Calculated properties

formula, symmetry, method, volume per atom [Å³ per atom]
triclinic C26H32N6NiO8, "P-1, No. 2", r2SCAN+rVV10, 9